{"formula": "SiOCH model surface of methylated a-SiO2 (2.8 Si-CH3/nm², 1.4 OH/nm²)", "case": "reaction O-H* + Ru(acac)3 → O-Ru(acac)2* + Hacac (Ru(acac)3 = tris(acetylacetonato)ruthenium) at a full inhibitor layer of acetic acid (bound by AcOH + OH* → C2H3O2* + H2O; 0.7 per nm²), 1.45 nm² supercell, gas pressure 10 Pa", "xc": "transition-state theory on optB88-vdW//r2SCAN+rVV10", "remark": "not checked against measurements; crowded by its periodic images; one patch of a glass that a learned potential made; the slab may have a lower form; with estimated vibrations", "activation energy for reaction out of the adsorbed state from the Arrhenius equation at 250 °C [eV]": 2.37, "log10 k_fwd (k_fwd in s⁻¹, adsorbed reactant) at 250 °C": -12.3}
{"formula": "bare Ru(0001)", "case": "reaction Ru(EtCp)2 → C14H17Ru* + H* (by C-H scission; Ru(EtCp)2 = bis(ethylcyclopentadienyl)ruthenium) at a full inhibitor layer of N,N-dimethylaniline (bound by PhNMe2 → C8H10N* + ½ H2; 1.9 per nm²), 1.57 nm² cell, gas at 10 Pa", "xc": "transition-state theory on optB88-vdW//r2SCAN+rVV10", "remark": "not checked against measurements; with estimated vibrations", "activation energy for reaction out of the adsorbed state from the Arrhenius equation at 250 °C [eV]": 1.44, "log10 k_fwd (k_fwd in s⁻¹, adsorbed reactant) at 250 °C": -1.1, "common logarithm of the rate coefficient for the reverse process (per second) at 250 °C": 10.9, "base-10 logarithm of the reactive sticking coefficient, 250 °C": -11.0}
{"formula": "bare copper(111)", "case": "reaction Hf(NMe2)4 → C8H23HfN4* + H* (by C-H scission; Hf(NMe2)4 = tetrakis(dimethylamido)hafnium) at a full inhibitor layer of pyrrole (bound by pyrrole → C4H4N* + ½ H2; 4.0 per nm²), 1.48 nm² supercell, gas pressure 10 Pa", "xc": "transition-state theory on rev-vdW-DF2//r2SCAN+rVV10", "remark": "not checked against measurements; the inhibitors move aside, over an unknown barrier; with estimated vibrations", "activation energy for reaction out of the adsorbed state from the Arrhenius equation at 250 °C [eV]": 0.96, "log10 k_fwd (k_fwd in s⁻¹, adsorbed reactant) at 250 °C": 0.7, "common logarithm of the rate coefficient for the reverse process (per second) at 250 °C": 8.9, "base-10 logarithm of the reactive sticking coefficient, 250 °C": -12.3}
{"formula": "a-Si3N4 with 4.3 NH2/nm² and 4.3 NH/nm²", "case": "reaction N-H* + PH2(tBu) → N-PH(tBu)* + H2 (PH2(tBu) = (tert-butyl)phosphine), 1.16 nm² supercell, gas pressure 10 Pa", "xc": "transition-state theory on optB88-vdW//r2SCAN+rVV10", "remark": "r2SCAN+rVV10 missed its lab check on sticking probabilities; its edge-sharing tetrahedra may be unusually reactive; one patch of a glass that a learned potential made; the slab has a lower form; with estimated vibrations", "activation energy for reaction out of the adsorbed state from the Arrhenius equation at 250 °C [eV]": 2.14, "log10 k_fwd (k_fwd in s⁻¹, adsorbed reactant) at 250 °C": -9.8, "common logarithm of the rate coefficient for the reverse process (per second) at 250 °C": -5.7, "base-10 logarithm of the reactive sticking coefficient, 250 °C": -21.0}
{"formula": "amorphous HfO2 with 6.7 OH per nm²", "case": "reaction O-H* + HfCl4 → O-HfCl3* + HCl at a full inhibitor layer of (dimethylamino)trimethylsilane (bound by SiMe3(NMe2) + H* → SiC3H9* + C2H7N; 2.5 per nm²), less one molecule per cell,, 1.19 nm² cell, gas at 10 Pa", "xc": "transition-state theory on ωB97M-V//r2SCAN+rVV10", "remark": "not checked against measurements; from a constrained structure, not a true saddle; one patch of a glass that a learned potential made; the products lie above the transition state; with estimated vibrations", "activation energy for reaction out of the adsorbed state from the Arrhenius equation at 250 °C [eV]": 1.68, "log10 k_fwd (k_fwd in s⁻¹, adsorbed reactant) at 250 °C": -3.1, "base-10 logarithm of the reactive sticking coefficient, 250 °C": 0.0}
{"formula": "amorphous Al2O3 with 7.2 OH per nm²", "case": "reaction O-H* + WOCl4 → O-WOCl3* + HCl, 1.11 nm² cell, gas at 10 Pa", "xc": "transition-state theory on ωB97M-V//r2SCAN+rVV10", "remark": "r2SCAN+rVV10 missed its lab check on sticking probabilities; a higher saddle may lie on the way; includes a surface proton's move; one patch of a glass that a learned potential made; other bonds change too; the slab has a lower form", "activation energy for reaction out of the adsorbed state from the Arrhenius equation at 250 °C [eV]": 0.39, "log10 k_fwd (k_fwd in s⁻¹, adsorbed reactant) at 250 °C": 9.5}
{"formula": "bare TiN(100)", "case": "reaction [C4H9S]* + Mo(cht)(CO)3 → [C4H9S]Mo(cht)(CO)2* + CO (Mo(cht)(CO)3 = tricarbonyl(cycloheptatriene)molybdenum) at a full inhibitor layer of butanethiol (bound by BuSH → C4H9S* + ½ H2; 5.6 per nm²), less one molecule per cell,, 1.78 nm² cell, gas at 10 Pa", "xc": "transition-state theory on optB88-vdW//r2SCAN+rVV10", "remark": "not checked against measurements; a higher saddle may lie on the way; from a constrained structure, not a true saddle; the reference layer relaxed to a lower form; the true top may be higher; with estimated vibrations", "activation energy for reaction out of the adsorbed state from the Arrhenius equation at 250 °C [eV]": 3.00, "log10 k_fwd (k_fwd in s⁻¹, adsorbed reactant) at 250 °C": -18.1, "base-10 logarithm of the reactive sticking coefficient, 250 °C": -30.0}